{"compound": "Ni(EtCp)2 adsorbed on α-cristobalite SiO2(101) with 4.9 single silanols per nm²", "system": "coverage 0.61 × 10¹⁴ cm⁻², molecular state", "method": "r2SCAN+rVV10", "d_min(C_ads···H_surf), nonbonded [Å]": 2.16, "largest change in d(Ni–C) from the free to the adsorbed molecule [Å]": 0.034}